Computed values

Calculations on monoclinic Mo₂TaSeS₅ (Cm) with MACE-MPA-0 (machine-learned potential) (remark: doubtful: it includes the strain energy of another functional's geometry) yield an energy of mixing from TaMo2Se6 and TaMo2S6 in the Cm structure of -7.018 meV/atom.